| Formula | Space group | Case | Theory | Remark | Result |
|---|---|---|---|---|---|
| (101)-oriented Co$_{4}$Zn surface | I4/m, no. 87 | 8.9 Å film | DFT (LDA) | doubtful: it includes the strain energy of another functional's geometry | surface energy 3.45 J/m2 |
| (10$\bar{1}$0)-oriented Pt$_{3}$Cu$_{2}$ surface | P$\bar{3}$m1, no. 164 | 9.4 Å film | r²SCAN+SOC | doubtful: it includes the strain energy of another functional's geometry | surface energy 2.13 J/m2 |
| TaTi$_{3}$Mo$_{2}$Pt$_{2}$ | I4mm, no. 107 | - | r²SCAN+SOC | - | N(E) within ~0.4 eV of E$_{F}$ 0.630 states/eV per atom |
| Rb$_{2}$CoNi$_{2}$S$_{4}$ | Fmmm, no. 69 | neutral Ni-on-Co antisite, 36-atom cell | DFT-PBEsol | - | N(E) within ~0.4 eV of E$_{F}$ 0.298 states/eV per atom; spin polarisation near the Fermi level -55.07 %; total spin moment per cell 3 μ_B; largest local spin magnetic moment μ$_{spin}$ 0.868 μ_B |
| MgCdZn2O4 | P2/m | - | HISS | - | calculated widest band gap in the vicinity of the Fermi level 3.264 eV; calculated HOMO-LUMO energy gap ΔE$_{HL}$ 3.264 eV |
| (11$\bar{2}$0)-oriented MgLaNi$_{2}$P$_{2}$ surface | P$\bar{3}$m1, no. 164 | 7.9 Å film | DFT-PBEsol | - | N(E) within ~0.2 eV of E$_{F}$ 0.612 states/eV per atom |
| (110)-oriented Ti$_{4}$VPd$_{3}$ surface | P4/mmm, no. 123 | 8.1 Å film | DFT-HSE06 | doubtful: it includes the strain energy of another functional's geometry | surface energy 1.96 J/m2 |
| (110)-oriented In$_{3}$Se$_{2}$S$_{2}$ surface | C2/m, no. 12 | 11.1 Å film | PET-OMat-S (machine-learned potential) | - | surface energy 0.29 J/m2 |